Calculated properties

According to r²SCAN+rVV10, RbCu3Cl4 [R32] has a density of 3.88 g/cm³ and a cohesive energy of 3.32 eV/atom. According to r2SCAN, Sm3BiO7 [Cmcm] has a density of 7.94 g/cm³.